[rev-vdW-DF2] Al(EtCp) adsorbed on Al-terminated NiAl(100) (remark: an adsorbate's ring lies on the surface, and has nearly left its metal): adsorption-induced change in zero-point energy = -0.08 eV, ΔΦ upon adsorption (1 adsorbate per 1.0 nm²) = -0.08 eV, top harmonic vibrational frequency of the adsorbed species = 2998 cm^-1